gaseous LuOF⁺, doublet, cation of: fluorooxolutetium / ωB97X-D3(BJ) / Lu–O distance 1.976 Å / Lu–F distance 1.879 Å / ∠F–Lu–O 109 deg